Computed values

Crystal & Symmetry & System & Functional & Remark & Result \\
\hline
a shorted capacitor of wurtzite Al0.67Sc0.33N (0001) between Ti-ended TiN(111) electrodes & - & 8 cation planes thick, ordered alloy with zigzag chains of the rarer cation, rock-salt TiN strained to fit the film, single domain, with Mg in place of all the outermost cations at its top interface, polarized away from the top interface, planes counted from the interface that the polarization points away from & r2SCAN+rVV10 & not checked against measurements; the electrode is strained by up to 5.6% & mean cation Bader charge q_Bader in cation plane 1 1.67 e; mean cation Bader charge q_Bader in cation plane 2 2.23 e; mean cation Bader charge q_Bader in cation plane 3 2.24 e; mean cation Bader charge q_Bader in cation plane 4 2.24 e; mean cation Bader charge q_Bader in cation plane 5 2.24 e; mean cation Bader charge q_Bader in cation plane 6 2.24 e \\
hmds⁻ formation by dissociative electron attachment to gas-phase AsH2(hmds), with neutral AsH2 as co-fragment & - & hmds: bis(trimethylsilyl)amido & B2GP-PLYP-D3(BJ)//ωB97X-D3(BJ) & not checked against measurements & thermodynamic threshold (T = 0 K) 0.38 eV \\
amorphous Si3N4 surface terminated with 4.3 NH2 and 4.3 NH per nm² & - & etch step (*N)2SiF2 + HF(g) + H2O(g) → (*N)SiF3 + *NH + H2O(g) (HF breaking the Si-N back bond, with H2O as the proton's relay; once the site has reacted with 1 HF), cleavage of the 1.71 Å bond of the Si initially coordinated by F at 1.59 and 1.60 Å and N at 1.71 and 1.73 Å, cell area 1.16 nm² & transition-state theory on r2SCAN+rVV10 & this method missed its lab check on barriers; a proton is already shared or passed in the adsorbed state; its edge-sharing tetrahedra may be unusually reactive; one patch of a glass that a learned potential made; one site of one small amorphous model; the surface is metastable, as it has a lower form & decadic logarithm of the barrier-crossing rate constant in s⁻¹ from the adsorbed state at 25 °C -9.8; decadic logarithm of the barrier-crossing rate constant in s⁻¹ from the adsorbed state at 250 °C -0.2; decadic logarithm of the barrier-crossing rate constant in s⁻¹ from the adsorbed state at 600 °C 4.9 \\
aqueous [Ge(H2PO4)2(OH)3]⁻ & - & trigonal bipyramidal, singlet, ligand bound by 2 phosphoryl O, protonated at phosphoryl O ×4; ligand, in any protonation state: phosphate & ωB97M-V/SMD//B3LYP-D4 with no outer waters & - & Ge charge in Knizia's intrinsic atomic orbital scheme 1.73 e; ⟨q_IAO(H2PO4)⟩ per ligand -0.69 e; mean IAO partial charge on the OH ligands -0.45 e; maximum hydrogen IAO charge 0.442 e \\
first transition state (TS1) for breaking the Si-N bond of the Si3N4 model cluster Si(NH2)2(OH)-NHSiH3 with HF in water & - & 6 further explicit waters, etchant at 1 mol/L, associative path; at this point: Si-O forms & ωB97M-V/SMD//B3LYP-D4 & - & WBI of the Si–N bond to the leaving group 0.75; IAO-derived charge of the silicon center 1.78 e; leaving-nitrogen IAO charge -1.20 e; Wiberg bond order of the Si–O bond being formed 0.19 \\
low-cristobalite SiO2(101) carrying 4.9 NH2 per 100 Å² & - & reaction N-H* + ZrCp(NMe2)3 → N-Zr(C5H5)(NMe2)2* + HNMe2 (first ligand exchange), periodic cell with a 1.63 nm² cross section & transition-state theory on HSE06-D3(BJ)//r2SCAN+rVV10 with a ωB97M-V cluster correction & r2SCAN+rVV10 missed its lab check on barriers; the surface is metastable, as it has a lower form & decadic logarithm of the unimolecular rate constant (s⁻¹) for reaction of the adsorbed complex at 100 °C 6.7; decadic logarithm of the unimolecular rate constant (s⁻¹) for reaction of the adsorbed complex at 200 °C 7.9; decadic logarithm of the unimolecular rate constant (s⁻¹) for reaction of the adsorbed complex at 300 °C 8.6; decadic logarithm of the unimolecular rate constant (s⁻¹) for reaction of the adsorbed complex at 400 °C 9.2 \\
(001) face of bare monoclinic HfO2 & - & ordered monolayer of the thiol C7H8S (R-SH → RS* + H*, R = benzyl, H* on a surface anion) & BEEF-vdW on rev-vdW-DF2 geometries & not checked against measurements; the surface may rebuild to a lower form; a small difference, which magnifies errors; at one density or more, includes a rearrangement of the surface & ΔE per added molecule (2.53 → 3.79 molecules/nm², ΔE < 0 favorable) -0.4 eV \\
Cl-terminated Ge(111) (one Cl per top Ge atom) with 6.4 Cl per nm² additionally adsorbed & - & removal of one surface atom as GeCl4(g), lateral cell area of 1.25 nm² & RPBE//r2SCAN+rVV10 & not checked against measurements; a rebuilt layer, which a real surface needn't reach; an upper bound & removal energy at the easiest site found, with any ligands taken from the surface 0.02 eV \\
In-Ga-O in the amorphous phase (In:Ga at. ratio 3:1) & - & O atom (bonded to 3 In; to 4 In without the defect; 3.32 Å from the defect) at interstitial H (charge -1; as a hydroxyl; nearest metals In at 2.5 Å, In at 2.5 Å, In at 2.8 Å, In at 3.0 Å and In at 3.3 Å) & DFT-r2SCAN & such values missed their lab check; a learned potential made the glass; it may ionize in a larger cell; metals trap two of the electrons, and in HSE06 such forms are almost never as stable as charge +1; includes a lasting rearrangement of the glass; the sign means little, as η is near 1 & C_Q(¹⁷O) -2.86 MHz; quadrupolar asymmetry parameter ηQ 0.99 \\
amorphous 2:1:1 indium-gallium-zinc oxide & - & O atom (bonded to 1 In, 1 Ga and 1 Zn; 3.73 Å from the defect) at an O vacancy (charge +2; the missing O was bonded to 1 In, 2 Ga and 1 Zn; nearest metals Ga at 2.1 Å, Ga at 2.3 Å, In at 2.7 Å, Ga at 3.0 Å and Zn at 3.0 Å) & HSE06 on r2SCAN geometries & such values missed their lab check; a learned potential made the glass; includes a lasting rearrangement of the glass & C_Q(¹⁷O) 5.09 MHz \\
the reaction Hf(NH3)Cp2* → Hf(NH3)(Cp)* + (Cp)* on Hf/N-terminated HfN(100) & - & - & r2SCAN+rVV10//rev-vdW-DF2 & the same calculation in rev-vdW-DF2 missed its lab check; the barrier may be far too high, as the path may not begin at the reactant's lowest pose & forward activation barrier from the adsorbed reactant 0.84 eV \\
gas-phase silylation Ni(tmeda)Cl2 + SiH4 → Ni(tmeda)(SiH3)Cl + HCl & - & tmeda: tetramethylethylenediamine & r2SCAN-D4//ωB97X-D3(BJ) & not checked against measurements & molar reaction enthalpy ΔrH at T = 298 K 109.7 kJ mol⁻¹ \\
a-ZrO2 on a-Al2O3 & - & O atom (bonded to 3 Zr at 2.02 to 2.15 Å; 2.8 Å from the defect's centre; 4.3 Å into the amorphous ZrO2 from the interface) at an O vacancy (charge +2; 5.6 Å into the amorphous ZrO2 from the interface) in a stack & r2SCAN ΔSCF on HSE06 geometries & atoms' shifts narrowly missed their lab check; one small model of the interface; includes a wider rearrangement of the stack & O 1s core-level shift (CLS) referenced to the same atom in the defect-free cell 0.42 eV \\
hydroxylated rutile SnO2(110), with 4.7 terminal OH and 4.7 bridging OH per nm² & - & ordered monolayer of the aminosilane C10H17NSi (O-H* + R-SiMe2(NMe2) → O-SiMe2R* + HNMe2, R = phenyl), 3.11 molecules per nm², 2 per cell & optB88-vdW on rev-vdW-DF2 geometries & this kind of calculation missed its lab check; sensitive to the slab's thickness; such changes were mostly too negative & work function shift ΔΦ on coating (vacuum-level step, excluding band bending) -0.35 eV \\
amorphous 10:1:1 indium-gallium-zinc oxide & - & O atom (neighbours In at 2.12 Å (which has 5 O), Ga at 2.12 Å (5 O), In at 2.24 Å (5 O), In at 2.29 Å (6 O); 2.77 Å from the defect) at interstitial H (charge -1; as H on metal; nearest metals In at 1.8 Å, In at 2.6 Å, In at 2.9 Å, In at 3.0 Å and In at 3.1 Å) & DFT-r2SCAN & such values missed their lab check; a learned potential made the glass; the structure isn't a minimum in HSE06; usually not the lowest form at this charge & C_Q(¹⁷O) 1.24 MHz; quadrupolar asymmetry parameter ηQ 0.36 \\
3C-SiC & F-43m & Ag on Si's site, 3C polytype, charge 0, spin 3/2, about Td symmetry, nucleus: Si with 4 C at 1.88 to 1.89 Å, 5.34 Å from the atom with the most spin, mean of 12 alike & DFT-HSE06 & - & Voronoi spin population of the atom -0.001 electrons; p contribution to the site's PAW-sphere spin magnetisation -0.001 electrons \\
reaction Al(hfac)(CH3)* → Al(hfac)* + CH3* on Al/Cu-terminated η2-CuAl(001) (axes b < c < a) & - & hfac: hexafluoroacetylacetonate & harmonic transition-state theory on rev-vdW-DF2 & this method missed its lab check on barriers & log10 of the forward rate constant in s⁻¹ at 200 °C -0.5; log10 of the forward rate constant in s⁻¹ at 300 °C 1.8; log10 of the forward rate constant in s⁻¹ at 400 °C 3.4; base-10 logarithm of the per-site reverse rate constant in s⁻¹ at 300 °C and unit coverages 6.9 \\
the gas-phase protolysis Si(CH3)2(N(CH3)2)(OH) + H2O → Si(CH3)(N(CH3)2)(OH)2 + CH4 & - & - & r2SCAN-D4//ωB97X-D3(BJ) & the same calculation in ωB97M-V missed its lab check on activation energies & enthalpy of the singlet transition state relative to the separated reactants at 298 K 153.5 kJ mol⁻¹ \\
HfZrO4 & Pc & W on Hf's site next to a vacancy of O, polar orthorhombic phase, Hf and Zr in alternate (001) planes, charge +3, spin 1/2, on the O site with 2 Hf and 2 Zr at a mean 2.19 Å, about C1 symmetry, nucleus: Hf with 7 O at 1.98 to 2.83 Å, 3.96 Å from the atom with the most spin & PBEsol on HSE06 geometries & - & Voronoi spin population of the atom 0.007 electrons \\
indium phosphide & - & O-O pair (OP–OP), charge 0, atom: P with 4 In at 2.54 to 2.74 Å, 4.3 Å from the defect & r2SCAN ΔSCF & such values missed their lab check, which had only other elements; one k-point can split like atoms by about 0.3 eV & P 2p XPS chemical shift relative to the defect-free host -0.31 eV; initial-state contribution to the P 2p core-level shift relative to the perfect crystal -0.24 eV; final-state term of the P 2p CLS (referenced to the defect-free bulk) -0.07 eV \\
Al2O3/Si(001) & - & Al atom (bonded to 4 O at 1.75 to 1.79 Å; 3.2 Å from the defect's centre; 1.7 Å into the amorphous Al2O3 from the interface) at a Si dangling bond (backed by two Si and one O) with P in place of the Si (charge -1; spin moment 1 μB; 0.8 Å into the Si from the interface) in a stack & DFT-HSE06 & one small model of the interface; includes a wider rearrangement of the stack & Al IAO charge (ground state) 1.31 e \\
MgO & Fm-3m & Pd on Mg's site, charge 0, spin 1, about Oh symmetry, nucleus: Mg with 6 O at 2.04 to 2.11 Å, 4.24 Å from the atom with the most spin, mean of 6 alike & r2SCAN on HSE06 geometries & - & magnesium-25 quadrupole coupling constant eQV_zz/h -2.54 MHz; Voronoi spin population of the atom 0.008 electrons \\
ruthenium aluminide & Pm-3m & Os diffusing by the vacancy mechanism, Al-site substitutional–vacancy pair, vacancy also on the Al site & optB86b-vdW on r2SCAN geometries & not checked against measurements; the vacancy wasn't relaxed in its final electronic state; in the lowest pair an atom of Ru has filled the Al vacancy and left its own site empty & solute–vacancy binding enthalpy at 0 K (positive when the pair is bound) 0.74 eV \\
diamond (carbon) & - & vacancy-Mg pair (VC–MgC), charge -1, spin 3/2, about C2h symmetry, nucleus: Mg with 6 C at 2.06 to 2.09 Å, part of the defect, 2.08 Å from the atom with the most spin & r2SCAN on HSE06 geometries & the ground state is unsure & magnesium-25 quadrupole coupling constant eQV_zz/h 24.4 MHz; Voronoi spin population of the atom 0.108 electrons \\